DFT results

Within HSE12+SOC, a (100)-oriented surface of baryte (BaSO4) (4.4 Å film) is found to have an E_vac − E_VBM of 8.13 eV.